rev-vdW-DF2 gives the Si-terminated ZrSi2(021) surface with an adsorbed CH3 layer (lattice constants c < a < b) (0.92 nm² of surface per periodic cell) (remark: not checked against measurements; the surface itself rearranges; may be far too high, as forms that rebuild the surface were set aside) a ΔE_ads per adsorbate (mean, 9.8 nm^-2, negative = exothermic) of -2.08 eV and a ΔE_ads per adsorbate (mean, 10.9 nm^-2, negative = exothermic) of -1.94 eV.
r²SCAN predicts that the vacancy–Cl complex (Va_Si–Cl_i) in diamond cubic Si (No. 227) (μ_tot(q = +2) = 1 μB, μ_tot(q = +1) = 0 μB) (remark: may be a broken-symmetry spin state; one charge would lose its carrier to a band; such barriers missed their lab check, and real ones can be far lower) has a hole capture barrier Eb (classical, CCD, initial charge state q = +1) of 0.07 eV and a Marcus-theory energy barrier to hole capture, initial charge +1 of 0.07 eV.
PBEsol on rescaled r²SCAN geometries gives B trapped at a vacancy of C in TiC (Fm-3m) (B next to 6 Ti, including the vacancy's formation, B taken from α-rhombohedral B, removed C referred to the pure element) (remark: not checked against measurements) a solution energy without ZPE correction of 1.14 eV.
r²SCAN gives a Ga atom (with a share of the trapped electrons; neighbours O at 1.81 and 1.94 Å; H at 1.82 Å; nearest metal In at 2.61 Å; 1.72 Å from the defect) at an O vacancy holding one H (charge -1; as H on metal; the missing O was bonded to 2 Ga and 1 Zn; nearest metals Ga at 1.7 Å, Ga at 1.8 Å, Zn at 3.1 Å, Zn at 3.3 Å and In at 3.4 Å) in low-density amorphous InGaZnO4 (5.24 g/cm³) (remark: such values missed their lab check; a learned potential made the glass; metals trap two of the electrons, and in HSE06 such forms are almost never as stable as charge +1) a quadrupole interaction constant C_Q of the ⁷¹Ga nucleus of -32.9 MHz and an electric field gradient asymmetry parameter of 0.82.
r²SCAN-D4//ωB97X-D3(BJ) predicts that the gas-phase ion-pair formation e⁻ + Ga(EtCp)Me2 → GaMe2⁺ + EtCp⁻ + e⁻ (remark: not checked against measurements) has a thermodynamic energy threshold E_thr at 0 K of 7.20 eV.
r²SCAN+rVV10 predicts that O3 on the bare nickel (111) surface (molecular adsorption, coverage 1.20 nm⁻²) (remark: a lower site may have been missed; at best metastable, as a reacted form is lower in r2SCAN+rVV10) has a distortion energy of the surface on adsorption of 0.25 eV, an E(adsorbate in adsorbed geometry) − E(relaxed free adsorbate) of 1.49 eV, an adsorbate-surface interaction energy relative to the deformed fragments of -5.33 eV, a non-local van der Waals contribution to the adsorption energy of -0.25 eV, a ΔE_ZPE on adsorption of 0.01 eV and a highest harmonic wavenumber of the adsorbate of 751 cm-1.
PBE0-D3(BJ) predicts that gaseous AlCl2(NHiPr) has a molecular dipole moment of 2.46 D, an E(HOMO) of -7.29 eV, a calculated frontier orbital energy gap of 6.40 eV, a vibrational zero-point energy of 300.1 kJ mol⁻¹, a standard molar entropy at 298 K of 410 J/(mol K) and a harmonic frequency of the strongest IR band of 611 cm-1.
LAK on r²SCAN geometries gives P42/mnm SnO2 with [As_Sn] = 1.7×10²¹ cm⁻³ (6.25% of Sn sites) (periodically repeated neutral dopants, lattice constants fixed at the undoped r2SCAN values, no SOC) (remark: not checked against measurements) an EF − EC (rigid-band approximation, undoped host at the same electron concentration) of 1.537 eV and a N(EF) of the undoped host with rigid bands filled to the same electron concentration of 2.3e+21 per eV per cm³.
PBE0-D3(BJ)/SMD//B3LYP-D4 predicts that Si-F scission by OH⁻ (aq., SiH2(SiH3)-F cluster for post-halogen-etch Si) (with 3 extra explicit water molecules and 1 M etchant, via an associative route) (remark: this method missed its lab check; the change with temperature is unreliable; rough, as its top isn't a saddle) has a per-bond log10 TST rate (rate in s⁻¹) for 1 M etchant at T = 80 °C of 6.4.
r²SCAN-D4//ωB97X-D3(BJ) predicts that the loss of OH from Os(OH)2 to give Os(OH) in the gas phase (remark: not checked against measurements; a ground state's spin is unsure) has a bond cleavage energy at 0 K of 4.36 eV.
scalar-relativistic MP2 gives a two-atom system of uncharged C and Ta in free space (lowest-energy state found, with respect to the isolated atoms) (remark: not checked against measurements; lacks spin-orbit coupling, which matters here) an energy relative to the separated atoms at R = 0.8 Å of 119.7 eV, an energy relative to the separated atoms at R = 0.9 Å of 68.58 eV, an energy relative to the separated atoms at R = 1 Å of 38.40 eV, an energy relative to the separated atoms at R = 1.1 Å of 20.13 eV, an energy relative to the separated atoms at R = 1.2 Å of 8.807 eV and an energy relative to the separated atoms at R = 1.3 Å of 1.944 eV.
transition-state theory on ωB97M(2)//PBE0-D3(BJ) predicts that the gas-phase reaction Se(OiPr)2 + H2O → Se(OH)(OiPr) + iPrOH (remark: not checked against measurements; the barrier from the reactants' complex may be much higher) has a log10 of the pseudo-first-order rate constant in s⁻¹ at 100 Pa of co-reactant and 200 °C of -11.5, a log10 of the pseudo-first-order rate constant in s⁻¹ at 100 Pa of co-reactant and 300 °C of -9.1 and a log10 of the pseudo-first-order rate constant in s⁻¹ at 100 Pa of co-reactant and 400 °C of -7.4.
ωB97X-D3(BJ) gives gaseous InMe2(NH3) (name: amminedimethylindium) a Hirshfeld atomic charge of In of 0.26 e, a Hirshfeld charge on each CH3 ligand of -0.23 e, a Hirshfeld charge of the ammine ligand of 0.21 e, an integrated spin density on the In atom (Hirshfeld partitioning) of 0.74, a Hirshfeld spin population per CH3 ligand of 0.12 and a Hirshfeld spin population ρs(NH₃) of 0.03.
PBEsol predicts that wurtzite AlN with Mg on 8.33% of the cation sites and Hf on 8.33% of the cation sites ((0001) film at +3% biaxial strain, one quasi-random Al40Mg4Hf4N48 cell) (remark: the same calculation in r2SCAN+rVV10 missed its lab check) has an electromechanical coupling coefficient k_t² of 28.6 %.
LC-ωPBE-D3(BJ)/SMD//B3LYP-D4 gives Nb-N cleavage by aqueous OH⁻ etchant on surface-oxidized Nb nitride (surface cluster model NbO(OH)2-NHNbO(OH)2) (reactants plus 3 explicit H2O, etchant conc. 1 M, hydrolysis route) (remark: this method missed its lab check; the change with temperature is unreliable; the metal has fewer neighbors than in many solids, so may react far more easily than its film; the metal may hold too few waters; ωB97M-V's barriers on metals are below measured ones; forms with a further bridge, which can be much lower, were left out) a per-bond log10 TST rate (rate in s⁻¹) for 1 M etchant at T = 80 °C of 4.5.
RPBE//rev-vdW-DF2 predicts that O3 adsorbed on Ir(111) precovered with 5.8 O per nm² (1.03 nm² cell) (remark: the same calculation in rev-vdW-DF2 missed its lab check on clean surfaces; an adsorbed state may be short-lived; it may split as it lands) has a surface binding energy of the adsorbate, Eb (negative if bound) of -1.47 eV and an E_ads − E_ads(clean surface), positive if weaker of 0.27 eV.
optB88-vdW//rev-vdW-DF2 predicts that the reaction CH2CCH2* → CH2CCH* + H* on Mo(321) (remark: the same calculation in rev-vdW-DF2 missed its lab check) has an activation energy (Ea) relative to the adsorbed reactant state of 0.40 eV and a TS energy vs. gas-phase reactant of -2.40 eV.
PBEsol ΔSCF on r²SCAN geometries predicts that the As–Hf complex (As_Si–Hf_Si) in alpha-quartz SiO2 (No. 154) (charge +1, atom: As with 4 O at 1.67 to 1.68 Å, part of the defect) (remark: such values missed their lab check) has an As 3d core-level binding energy shift relative to substitutional As on the Si site in charge state +1 of -0.31 eV.
RPBE on rescaled rev-vdW-DF2 geometries gives the Al-terminated θ-CuAl2(001) surface with one Al atom at 2.3 Å depth replaced by Si (remark: the same calculation in rev-vdW-DF2 missed its lab check on pure metals) an E_sub (Si replacing Al, solid Si and Al as references) of 0.54 eV and a segregation energy E_seg with respect to the same type of site at a depth of 4.7 Å (negative if this site is favoured) of 0.01 eV.
B2GP-PLYP-D3(BJ)//ωB97X-D3(BJ) gives gaseous Ta(OEt)2 (name: diethoxotantalum) (remark: not checked against measurements; a ground state's spin is unsure; spin-contaminated) a vertical electron affinity (VEA) of 0.11 eV, an adiabatic EA of 0.22 eV and a vertical electron detachment energy of the anion of 0.40 eV.
HSE06-D3(BJ) on r²SCAN+rVV10 geometries predicts that a bilayer of GaSe-type Ga2SSe (Se-Ga-Ga-S from the bottom) on H-MoTe2 midway between AbA BaaB and AbA CbbC stacking (stacking order: bottom → top, anions: uppercase, in-plane lattices: strained to match) (remark: not checked against measurements; sensitive to the layer spacing, which this method didn't relax) has an energy relative to AbA BaaB stacking of 34.20 meV per unit cell.
LAK on r²SCAN geometries gives an O atom (bonded to 2 Ga and 1 Zn at 1.81 to 2.00 Å) in amorphous Ga-Zn-O with Ga:Zn = 2:1 (pristine, quenched model 2) (remark: such values missed their lab check; a learned potential made the glass; the sign means little, as η is near 1) a ¹⁷O quadrupolar coupling constant C_Q of -3.25 MHz.
r²SCAN-D4//ωB97X-D3(BJ) gives the gas-phase dissociative ionization e⁻ + InMeEt → InMe + C2H5⁺ + 2 e⁻ (remark: not checked against measurements) a thermodynamic energy threshold E_thr at 0 K of 9.13 eV.
HSE06 (partly with r²SCAN force constants) + T-matrix and Boltzmann transport gives Br substituting for N in wurtzite AlN (net charge +2 per defect, number density 1 x 10^20/cm^3, scattering by free charge carriers excluded) (remark: the same calculation in r2SCAN missed its lab check on dopants that give free carriers; the defect's scattering is probably a little low) a lattice thermal conductivity perpendicular to the c axis at 300 K of 125 W/m-K and a lattice thermal conductivity along the c axis at 300 K of 124 W/m-K.
r²SCAN gives an O atom (bonded to 2 In and 1 Ga; 2.88 Å from the defect) at interstitial H (charge -1; as H on metal; nearest metals In at 1.8 Å, Ga at 2.7 Å, In at 2.8 Å, Ga at 2.9 Å and Ga at 3.1 Å) in amorphous In-Ga oxide (In:Ga = 1:1) (remark: not checked against measurements; a learned potential made the glass; usually not the lowest form at this charge; without the cell's charged background, about 0.2 eV higher per unit of positive charge; with the core hole its sign may differ) an O 1s binding energy shift in the initial-state approximation, relative to the O mean in the pristine film of -0.23 eV and an initial-state oxygen 1s core-electron binding energy minus that of the same atom without the defect of -0.13 eV.
transition-state theory on HSE06-D3(BJ)//r²SCAN+rVV10 gives the reaction [C5H7O2]* + RuCpEt(CO)2 → [C5H7O2]Ru(C5H5)Et(CO)* + CO (RuCpEt(CO)2 = dicarbonyl(cyclopentadienyl)(ethyl)ruthenium) at a full inhibitor layer of acetylacetone (enol) (bound by Hacac + NH2* → C5H7O2* + NH3; 3.4 per nm²), less one molecule per cell, on amorphous Si3N4 with surface densities of 4.3 NH2 and 4.3 NH per nm² (1.16 nm² surface unit cell, gas-phase pressure of 10 Pa) (remark: not checked against measurements; an unconfirmed saddle; its edge-sharing tetrahedra may be unusually reactive; one patch of a glass that a learned potential made; the separated products may be too high; the slab has a lower form; with estimated vibrations) a log10 of the net turnover frequency in s⁻¹ at 150 °C, neglecting competing reactions of -22.6, a log10 of the net turnover frequency in s⁻¹ at 250 °C, neglecting competing reactions of -18.8 and a log10 of the net turnover frequency in s⁻¹ at 350 °C, neglecting competing reactions of -16.2.
LC-ωPBE-D3(BJ)/SMD//B3LYP-D4 gives acid hydrolysis of the Si–N bond in SiH3-NHSiH3 (a cluster model of H-rich nitride or polysilazane) by H3O⁺ in aqueous solution (with 3 extra explicit water molecules and 1 M etchant, via an associative route) (remark: this method missed its lab check; the change with temperature is unreliable; rough, as its top isn't a saddle; ωB97M-V's Si-N barriers are far below those from measured etch rates) a per-bond log10 TST rate (rate in s⁻¹) for 1 M etchant at T = 80 °C of 6.0 and a per-bond log10 TST rate (rate in s⁻¹) for 1 M etchant at T = 160 °C of 6.0.
HSE06 + Boltzmann transport with a constant relaxation time predicts that Cr3Si-type Nb3Os (r2SCAN-relaxed structure) (remark: the same calculation in r2SCAN missed its lab check on Hall coefficients for a constant mean free path) has an ordinary low-field Hall coefficient RH at 295 K (negative for electrons) of -0.187 ×10⁻¹⁰ m³/C.
rev-vdW-DF2 predicts that Al(Me-amd)I adsorbed on Al/Rh-terminated RhAl(110) (Me-amd: N,N'-dimethylacetamidinate) (remark: a pose with a barely broken bond is lower; some starts fell apart, so it may be short-lived) has an adsorbate C–C bond length of 1.49 Å and an Al–I bond distance in the adsorbate of 2.88 Å.
rev-vdW-DF2//r²SCAN+rVV10 gives the reaction Hf(py)* + 4 F* → Hf vacancy + HfF4(py)(g) (py = pyridine) at a top Hf atom (originally bonded to 6 F) on amorphous HfF4 (1.39 nm² cell) (remark: not checked against measurements; one site of one small amorphous model) an energy to desorb the etch product of 2.78 eV.
dielectric-dependent r²SCAN hybrid on r²SCAN geometries gives interstitial F at the threading mixed (a+c) dislocation in GaN (No. 186) (b = (1/3)⟨11-23⟩, u = [0001], gliding on (1-100), lowest-energy core of those found, linear defect density 1/(10.4 Å)) (remark: the same calculation in r2SCAN missed its lab check in Si; the core shifts or is rebuilt, so it depends on the defects' spacing; may not be converged with the cell's size) a binding energy to the dislocation (positive = attractive) for a mid-gap Fermi level, charge state 0 at the core and -1 in the bulk of 3.73 eV.
HSE06 on r²SCAN geometries gives an In atom (neighbours O at 2.07, 2.10, 2.13 and 2.22 Å; H at 1.94 Å; nearest metal In at 3.30 Å; 1.94 Å from the defect) at an O vacancy holding two H (charge +2; as one H on metal and a hydroxyl; the missing O was bonded to 4 In; nearest metals In at 2.0 Å, In at 2.1 Å, In at 2.7 Å, In at 2.8 Å and In at 3.8 Å) in In2O3 (amorphous) (remark: such values missed their lab check, which had only other elements; a learned potential made the glass) a C_Q(¹¹⁵In) of 264 MHz and an electric field gradient asymmetry parameter of 0.72.